Calculated properties

Crystal & Space group & Case & Theory & Average DOS within approximately ±0.2 eV of the Fermi level [states/eV per atom] \\
\hline
(1 0 1) MgZr$_4$Cu surface & P4/mmm, No. 123 & 12.1 Å thick film & r²SCAN & 0.865 \\